| Formula | Space group | Method | Computed least direct gap [eV] | Computed band gap with spin-orbit coupling [eV] |
|---|---|---|---|---|
| CaCN2 | R-3m | HSE06 | 5.63 | 4.81 |